Simulation summary

ordered LaGa0.8Al0.2(101) surface [P4/mmm], 7.3 Å film by r2SCAN meta-GGA -> work function 3.28 eV
TaNb10(110) surface [C2/m], 9.6 Å film by r2SCAN meta-GGA -> density of states within about 0.2 eV of the Fermi level 1.010 states/eV per atom
CsRbPdS2 [Imm2], neutral Li at an interstitial site (Li_i), 35-atom cell by r2SCAN meta-GGA -> largest shift of a host atom 0.750 Å
ordered MoS0.25Se0.75Te [P1] by HSE06 hybrid DFT -> calculated widest gap near the Fermi level 0.901 eV, calculated gap between filled and empty levels 0.901 eV
Ta3CN2 [P-6m2], Si-on-C substitution (Si_C), 1 in 8 by DFT-LDA (remark: doubtful: it includes the strain energy of another functional's geometry) -> substitution energy 3.61 eV
Ho2PdZn [P4/mmm] by SevenNet-l3i5 (machine-learned potential) (remark: without LO-TO splitting) -> highest zone-center phonon 124 cm-1
Zr5RuCo4(110) surface [P4/mmm], 6.7 Å film by DFT (PBEsol) -> magnetic moment 0.03 μB/atom
KLuO2 [R-3m], neutral antisite Lu on the K sublattice (Lu_K), 28-atom cell by DD-r2SCANH -> calculated widest gap near the Fermi level 4.111 eV, calculated gap between filled and empty levels 0.000 eV, net spin moment of the cell 2 μB, largest spin moment on one atom 0.555 μB
Cu2CrS4, neutral vacant Cu site (Va_Cu) in a sheet, 28-atom cell by DFT (PBEsol) -> work function 5.44 eV
La4HfAs5(100) surface [I4], 9.4 Å film by optB88-vdW (remark: doubtful: it includes the strain energy of another functional's geometry) -> surface energy 1.08 J/m2
Ti5Fe4Ga [P4/mmm], (101) surface, 5.7 Å film by DFT (PBEsol) -> density of states within about 0.2 eV of the Fermi level 1.030 states/eV per atom
Zn2CdHg4STe6 [Cm] by r2SCAN meta-GGA -> energy of mixing from Cd3Hg4STe6 and Zn3Hg4STe6 in the Cm structure 6.177 meV/atom
Rb2K2Zn2SiGe [Amm2] by SevenNet-0+D3(BJ) (machine-learned potential) -> shear modulus (Hill average) 6.80 GPa, Young's modulus (Hill average) 17.75 GPa, highest zone-centre vibration of the computed cell 295.5 cm⁻¹, energy of mixing from RbKZnGe and RbKZnSi in the Amm2 structure -2.997 meV/atom, Poisson's ratio (Hill average) 0.305, longitudinal speed of sound in a polycrystal 2.752 km/s
VFePtPd(100) surface [I-4m2], 3.8 Å film by DFT (PBEsol) (remark: doubtful) -> surface energy 2.47 J/m2
rhombohedral As2Te3 by LDA (VWN) (remark: doubtful: the gap is so narrow that the bands may be crossed or inverted) -> calculated smallest direct gap 0.132 eV [measured: As2Te3 (C2/m): band gap 1.0 eV (298 K)]
ordered Sn2HgSeS0.5Te1.5 [Pm] by DFT (PBEsol) -> onset of strong absorption (10 per μm) 0.953 eV, reflectance at 589 nm 52.49 %, refractive index at 589 nm 4.111, extinction coefficient at 589 nm 2.914, refractive index at 193 nm 1.325, extinction coefficient at 193 nm 1.923
BaTb2PdO5 [P4/mbm] by DFT (PBEsol) -> largest spin moment on one atom 5.797 μB
Ta3Mo3S5NSe6, sheet, middle pair by r2SCAN meta-GGA (remark: doubtful: the reference from which the result counts may be unsound) -> interaction energy of the pair (negative for attraction) -0.526 eV
TlCdCl3 [Imma], Br-on-Cl substitution (Br_Cl) (site 2 of 2), 1 in 18 by DFT-LDA -> calculated widest gap near the Fermi level 1.975 eV, calculated gap between filled and empty levels 1.975 eV
Zr4NiSn [P4/mcc], Pb-on-Sn substitution (Pb_Sn), 1 in 4 by mBEEF (remark: doubtful: it includes the strain energy of another functional's geometry) -> substitution energy 0.73 eV
NbO2 [P21/c], (001) surface, 10.1 Å film by HSE12s (remark: doubtful: this k-mesh is coarse for a metal) -> electron affinity 3.94 eV
HPN2 [P212121], neutral vacant N site (Va_N) (2-fold site), 32-atom cell by LAK -> calculated widest gap near the Fermi level 1.735 eV, calculated gap between filled and empty levels 1.198 eV
ordered Hg0.2Zn0.8Se0.2Te0.8 [R3m] by HSE06 hybrid DFT -> lattice constant a 4.344 Å, lattice constant c 53.29 Å, density 6.015 g/cm³, mean distance to the nearest neighbour 2.624 Å, shortest distance between two atoms 2.469 Å
lithium niobate-type MgTiO3, Mn-on-Ti substitution (Mn_Ti), 12.5% Mn by r2SCAN+rVV10 -> net spin moment of the cell 3 μB, largest spin moment on one atom 2.591 μB